First-principles data

DFT-HSE06 gives Co2NiAl2 (R3m) a mean density of states in a window of roughly ±0.2 eV centred on EF of 0.345 states/eV per atom, a spin polarisation near the Fermi level of -39.81 % and a max. atomic spin moment ms of 1.926 μ_B.
DFT-HSE06 gives Sr4Rh2Au2CN (I4/mmm) a mean density of states in a window of roughly ±0.2 eV centred on EF of 0.273 states/eV per atom, a polycrystalline shear modulus in the Voigt-Reuss-Hill approximation of 34.82 GPa, a Young's modulus (Voigt–Reuss–Hill average) of 89.24 GPa, an elastic modulus C11 of 93.47 GPa, an elastic modulus C12 of 41.80 GPa and an elastic modulus C13 of 29.26 GPa.
DFT-PBEsol predicts that Ni8FeCo (Cmmm, #65) (using the Rh8FeCo cell parameters) has a mean density of states in a window of roughly ±0.2 eV centred on EF of 1.604 states/eV per atom, a spin polarisation near the Fermi level of -78.67 % and a max. atomic spin moment ms of 2.952 μ_B.
PBEsol+SOC predicts that FeIr2Al4 (I4/mmm, #139) (using the FeCo2Al4 cell parameters) has a mean density of states in a window of roughly ±0.2 eV centred on EF of 0.255 states/eV per atom and a max. atomic spin moment ms of 0.000 μ_B.